First-principles data

Crystal & Space group & Case & Functional & Remark & Average electron effective mass [mₑ] & measured \\
\hline
Al3P2As & I-4m2 & - & PBE+D4 & doubtful & 0.33 & - \\
AgSbF2Br2 & Pmn21 & - & PBE+D3(BJ) & - & 0.36 & - \\
zinc silicon nitride & R3m & under 10 GPa & DFT-LDA & - & 0.45 & - \\
GeSi9 & Cm & under 6 GPa & GFN1-xTB (tight binding) & doubtful & 0.34 & - \\
In2Al3As5 & R3m & -4.5% biaxial strain in the (0001) plane, other dimensions held & DFT (PBEsol) & - & 0.32 & - \\
W4SeTe7 & P3m1 & - & rev-vdW-DF2 & doubtful & 0.52 & - \\
Ca2ZrTiO6 (calcium zirconium titanium oxide) & P4/mmm & - & DFT (PBE) & - & 0.62 & - \\
SrMgTi2O6 (strontium magnesium titanium oxide) & I4mm & - & rSCAN & doubtful & 1.02 & - \\
Mg3Bi2S2Cl8 & C2/m & - & PBE+D3(BJ) & - & 0.94 & - \\
GeSi2O6 & C2 & +1.6% biaxial strain in the (100) plane & DFT (PBEsol) & - & 0.52 & - \\
InTe & - & sheet & PBEsol+D3(BJ) & - & 0.32 & - \\
ScInY2O6 (scandium indium yttrium oxide) & R3 & - & DFT (PBE) & - & 0.49 & - \\
GaSc3O6 (gallium scandium oxide) & R3 & - & DFT-LDA & - & 1.76 & - \\
Na2PdC2 (sodium palladium carbide) & P-3m1 & +2% (0001) biaxial strain, out-of-plane dimension fixed & DFT (PBE) & - & 0.24 & - \\
cubic perovskite barium metatitanate & - & [110] axis strained uniaxially by -0.5% & vdW-DF-cx & - & 0.56 & unstrained BaTiO3 (phase not stated): electron mass 10 m_e (smallest effective mass, slightly oxygen-deficient) \\
BiSbS3 & Cm & - & PBE+D3(BJ) & - & 0.20 & - \\
ScAlN2 (scandium aluminum nitride) & P4/mmm & (110) in-plane biaxial strain of +0.8% & WC & - & 0.21 & - \\
lanthanum yttriate & P3m1 & - & PW91 & - & 1.06 & - \\
calcium dichloride & Fm-3m & - & DFT (PBE) & - & 0.85 & - \\
cubic GeTiO3 & - & - & AM05 & - & 0.28 & - \\
In2O3 & Pbcn & +2.25% shear strain between [010] and [100] & DFT (PBE) & - & 0.12 & unstrained In2O3 (Ia-3): electron mass 0.3 m_e (density-of-states) \\
LaScAl2O6 (lanthanum scandium aluminum oxide) & R32 & - & WC & - & 2.09 & - \\
rutile zinc(II) fluoride & - & [001] axis strained uniaxially by +3% & DFT (PBEsol) & - & 0.42 & - \\
CdZnSSe & Cm & - & rSCAN & - & 0.13 & - \\